DFT results

orthorhombic GeSi₄C [Imm2] (+2.4% [010] uniaxial strain) was studied in GFN1-xTB (tight binding), where its volume equals 18.7 Å³/atom.